{"formula": "non-crystalline La2Si2O7", "case": "reaction La-O + HF → La-F + H-O of one molecule with one La-O bond, attack on the La of one LaO7 unit, at a 2.36 Å bond selected for a low-lying TS and product, leaving O shared by 3 La at 109° and 110° to that bond", "xc": "r2SCAN+rVV10", "remark": "a learned potential made the glass; the molecule falls apart with no barrier; the attacked bond doesn't fully break", "calculated Γ-point electronic gap of the cell in the reaction's final state [eV]": 4.71}